{"compound": "isolated Re atom on unsupported graphene with a tetravacancy centred on one C site, its three neighbours also missing", "method": "HSE06+rVV10 on r2SCAN+rVV10 geometries", "remark": "the same calculation in r2SCAN+rVV10 missed its lab check", "most favorable site energy, adatom on the perfect sheet as reference [eV]": -6.37}
{"compound": "beta-N4Si3", "system": "C at an interstitial site, charge 0, Cs symmetry, atom: the defect's C, with 1 N and 3 Si as neighbours", "method": "PBEsol at r2SCAN's lattice", "Einstein frequency along the stiffest axis (all other atoms fixed) [cm⁻¹]": 837}
{"compound": "amorphous indium gallium zinc oxide with an atomic ratio of In:Ga:Zn = 1:1:4", "system": "O atom (bonded to 4 Zn; 3.22 Å from the defect) at interstitial H (charge -1; as H on metal; nearest metals Ga at 1.6 Å, Zn at 2.6 Å, Zn at 2.9 Å, Zn at 3.0 Å and Zn at 3.0 Å)", "method": "DFT (r2SCAN)", "remark": "such values missed their lab check; a learned potential made the glass; usually not the lowest form at this charge; the sign means little, as η is near 1", "¹⁷O QCC (C_Q) [MHz]": 2.38, "asymmetry ηQ of the quadrupole coupling tensor": 0.98}
{"compound": "gas-phase reaction V(SiMe3)Cl3 → VCl3 + SiMe3", "method": "a collision-limit estimate on r2SCAN-D4//PBE0-D3(BJ)", "remark": "not checked against measurements", "log10 of an upper bound on the high-pressure rate constant in s⁻¹ at 200 °C": 0.3, "log10 of an upper bound on the high-pressure rate constant in s⁻¹ at 300 °C": 3.5, "log10 of an upper bound on the high-pressure rate constant in s⁻¹ at 400 °C": 5.8}
{"compound": "SrTiO3 perovskite", "system": "(001) film at -1% biaxial strain, space group I4cm, pseudocubic axes a ≤ b, single domain at 0 K and fixed strain", "method": "DFT-PBEsol", "remark": "the same calculation in r2SCAN+rVV10 missed its lab check; functionals disagree on how polar it is; seems to include a switch that may be irreversible; the cell is polar, so this may be a frozen ferroelectric's response; r2SCAN+rVV10 missed a lab check of how strain shifts anatase's soft mode; omits the quantum motion that keeps real SrTiO3 non-polar", "out-of-plane ΔP at 1 MV/cm (softer polarity) [μC cm⁻²]": 43.14, "volumetric energy storage density (ESD) at 1 MV/cm across the film thickness in the softer bias polarity [J/cm³]": 3.08}
{"compound": "amorphous InGaZnO4", "system": "O atom (neighbours Ga at 1.88 Å (which has 4 O), In at 2.06 Å (5 O), In at 2.10 Å (5 O); 2.52 Å from the defect) at an O vacancy holding one H (charge -1; as H on metal; the missing O was bonded to 1 In, 1 Ga and 1 Zn; nearest metals In at 1.9 Å, Ga at 2.1 Å, Zn at 2.1 Å, Ga at 2.8 Å and Ga at 3.2 Å)", "method": "r2SCAN ΔSCF", "remark": "not checked against measurements; a learned potential made the glass; it may ionize in a larger cell; metals trap two of the electrons, and in HSE06 such forms are almost never as stable as charge +1; without the cell's charged background, about 0.2 eV higher per unit of positive charge", "O 1s chemical shift in binding energy, referenced to the average of all O sites in the defect-free film [eV]": 0.01}
{"compound": "the gas-phase ion-pair formation e⁻ + n-C5H12 → CH3CHCH2CH2CH3⁺ + H⁻ + e⁻", "system": "parent molecule: pentane", "method": "B2GP-PLYP-D3(BJ)//ωB97X-D3(BJ)", "remark": "not checked against measurements", "thermochemical onset at 0 K [eV]": 10.61}
{"compound": "gaseous POBr3", "system": "name: tribromooxophosphorus", "method": "binary-encounter-Bethe (BEB) theory on Hartree-Fock orbitals with an ωB97M-V threshold", "remark": "not checked against measurements", "total electron ionization cross section at 12 eV [Å²]": 0.129, "total electron ionization cross section at 15 eV [Å²]": 1.79, "total electron ionization cross section at 20 eV [Å²]": 5.20, "total electron ionization cross section at 30 eV [Å²]": 9.84, "total electron ionization cross section at 50 eV [Å²]": 13.6, "total electron ionization cross section at 70 eV [Å²]": 14.3}
{"compound": "10-cation-layer unsupported (110) slab of anatase TiO2 (space group I41/amd)", "system": "bare", "method": "r2SCAN+rVV10", "remark": "not checked against measurements", "average surface M–O_2c bond length [Å]": 1.85, "mean Bader charge of 2-coordinate oxygen at the surface [e]": -1.08, "average surface M–O_3c bond length [Å]": 1.95, "mean Bader charge of 3-coordinate oxygen at the surface [e]": -1.17}
{"compound": "gaseous BH(OH2)⁻", "system": "doublet, in loosely held pieces, anion of: aquahydridoboron", "method": "ωB97X-D3(BJ)", "remark": "more diffuse functions might bind the anion more", "d_min(B–H) [Å]": 1.226, "d(B–O) [Å]": 1.250}
{"compound": "gas-phase reaction TiF2Cl2 → TiF2Cl + Cl", "method": "a collision-limit estimate on PBE0-D3(BJ)", "remark": "not checked against measurements", "log10 of an upper bound on the high-pressure rate constant in s⁻¹ at 200 °C": -24.8, "log10 of an upper bound on the high-pressure rate constant in s⁻¹ at 300 °C": -17.5, "log10 of an upper bound on the high-pressure rate constant in s⁻¹ at 400 °C": -12.4}
{"compound": "Ge", "system": "Si at an interstitial site, neutral", "method": "hybrid DFT (HSE06)", "remark": "from a small supercell, whose images affect the defect strongly", "Si self-force constant along the softest principal axis [eV/Å²]": 4.6, "on-site force constant of Si along the intermediate principal axis [eV/Å²]": 7.7, "on-site force constant of Si along the stiffest direction [eV/Å²]": 12.4}
{"compound": "NH2/H-terminated AlN(10-10) (one NH2 on each top-layer Al, one H on each top-layer N)", "system": "F atom (in F5W; bonded to W) of the adsorbed product of the step N-H* + WF6 → N-WF5* + HF, coverage 1.08 per nm²", "method": "r2SCAN+rVV10", "remark": "the product may have lower forms", "r(F-W) [Å]": 1.93, "height along the surface normal, measured from the adsorbate-free slab's topmost heavy atom [Å]": 2.9}
{"compound": "gas-phase protolysis MoCp(CO)2(NO) + CH3OH → Mo(CH3O)(CO)2(NO) + CpH", "method": "transition-state theory with Eckart tunneling on ωB97M-V//ωB97X-D3(BJ)", "remark": "this method missed its lab check on rates", "log10 P_rxn (per collision, T = 100 °C, high-pressure limit)": -24.3, "log10 P_rxn (per collision, T = 200 °C, high-pressure limit)": -20.4, "log10 P_rxn (per collision, T = 300 °C, high-pressure limit)": -17.7, "log10 P_rxn (per collision, T = 400 °C, high-pressure limit)": -15.9}
{"compound": "organosilicate glass (SiCOH) with one methyl group to three Si (modelled as Si30C10O55H30)", "system": "reaction Si-CH3 + H2O → Si-OH + CH4 of one molecule with one Si-CH3 bond, at one 1.83 Å bond picked as typical, with the attacked Si bonded to O at 1.61, O at 1.62, O at 1.64 and C at 1.83 Å, and the leaving C to 3 H and 1 Si at angles of 110°, 111° and 112° to the bond, at the transition state", "method": "r2SCAN+rVV10", "remark": "the glass is a bond-switching model", "magnitude of the imaginary frequency with all other glass atoms fixed [cm⁻¹]": 1181, "separation between the Si under attack and the departing C [Å]": 2.18, "d(Si–O) between the attacked atom and the O from the molecule [Å]": 1.83, "distance between the attacking molecule's oxygen and the transferring hydrogen [Å]": 1.22, "distance d(C–H) between the leaving and transferred atoms [Å]": 1.37}
{"compound": "Ru", "space_group": "P63/mmc", "system": "(4-1-30) surface, unreconstructed, terrace ending in a close pair of planes, vicinal to (10-10), second lowest-energy edge termination in PBEsol, whose least coordinated atom is Ru with 5 neighbours", "method": "LDA on rescaled PBEsol geometries", "remark": "not checked against measurements", "vacuum work function [eV]": 4.77, "experiment": "Ru (hcp, P63/mmc): work function 4.8 eV (polycrystal)"}
{"compound": "Ru(dmbd)(CO)3 adsorbed on Al-terminated RuAl(100) precovered with 14.9 Al per nm²", "system": "1.61 nm² cell, dmbd: 2,3-dimethylbutadiene", "method": "rev-vdW-DF2", "remark": "an adsorbed state may be short-lived; the layer is metastable", "net Bader charge of the adsorbate [e]": -3.24, "work-function difference between the surface with and without the adsorbate [eV]": -0.41, "ω_max of the adsorbate (harmonic) [cm⁻¹]": 3071}
{"compound": "CH3C(O)O* → CH2C(O)O* + H* on Mo(110)", "method": "optB88-vdW//rev-vdW-DF2", "remark": "the same calculation in rev-vdW-DF2 missed its lab check", "intrinsic activation energy of the surface step, from the adsorbed reactant [eV]": 0.75}
{"compound": "interstitial O in amorphous In-Ga-Zn-O with an In:Ga:Zn atomic ratio of 3:1:1", "system": "at a site where it rests at charge 0 as a peroxide ion, with O bonded to In at 2.19 Å, In at 2.25 Å, and O bonded to Zn at 2.05 Å, In at 2.23 Å", "method": "HISS", "remark": "a learned potential made the glass; not checked against measurements, and a related check on crystals missed; a single hole may be bound too weakly; one site in one model; includes a lasting rearrangement of the glass", "(1-/2-) thermodynamic transition level below the conduction band edge [eV]": 1.48, "(1-/2-) thermodynamic transition level above the valence band edge [eV]": 1.60}
{"compound": "amorphous Al2O3 surface with an OH density of 7.2 nm⁻²", "system": "reaction [C3H4F3S]* + MoCl5 → Cl* + [C3H4F3S]MoCl4 at a full inhibitor layer of CF3C2H4SH (bound by CF3C2H4SH + OH* → C3H4SF3* + H2O; 2.7 per nm²), 1.11 nm² cell, gas at 10 Pa", "method": "transition-state theory on r2SCAN+rVV10", "remark": "not checked against measurements; no saddle was found; one patch of a glass that a learned potential made; the products lie above the transition state; the slab has a lower form; with estimated vibrations", "log10 of the net turnover frequency in s⁻¹ at 250 °C, neglecting competing reactions": 4.1, "log10 of the net turnover frequency in s⁻¹ at 400 °C, neglecting competing reactions": 4.1, "log10 of the net turnover frequency in s⁻¹ at 550 °C, neglecting competing reactions": 4.0}
{"compound": "an isolated pair of neutral H atoms", "system": "lowest electronic state found, classical scattering by the repulsive part of the potential, by centre-of-mass energy", "method": "scalar-relativistic MP2", "remark": "not checked against measurements", "momentum transfer cross-section σmt at a collision energy of 100 eV [Å²]": 0.0538}
{"compound": "Ta", "space_group": "#229", "system": "freestanding 1.16-nm-thick (100)-oriented thin film, 7 atomic layers", "method": "DFT (r2SCAN)", "relaxed interlayer distance between layers 1 and 2 from the top [Å]": 1.443, "relaxed interlayer distance between layers 2 and 3 from the top [Å]": 1.656, "relaxed interlayer distance between layers 3 and 4 from the top [Å]": 1.693}
{"compound": "wurtzite CdS", "space_group": "P63mc", "system": "La on Cd's site", "method": "DD-RSH-CAM + a hydrogenic model with r2SCAN's band mass", "remark": "less sure for a partly filled d or f shell; this method missed its lab check", "(1+/0) thermodynamic transition level above the valence band edge [eV]": 2.78, "(1+/0) thermodynamic transition level below the conduction band edge [eV]": 0.03}
{"compound": "phosphosilicate glass (P/Si molar ratio 0.125, simulated as Si32P4O74)", "system": "reaction Si-O + HF → Si-F + H-O of one molecule with one Si-O bond, lowest found in a search over such bonds", "method": "r2SCAN+rVV10", "remark": "this method missed its lab check on reaction energies; the glass is a bond-switching model", "ΔrE relative to the infinitely separated molecule and glass, negative if exoergic [eV]": -1.00}